Sr2SnS4 in No. 40 by HSE06@PBE → theoretical smallest direct gap 3.442 eV
Ge4S2TeSe in No. 6 by SevenNet-l3i5 (machine-learned potential) (remark: doubtful: it includes the strain energy of another functional's geometry) → energy of formation -0.2 eV per atom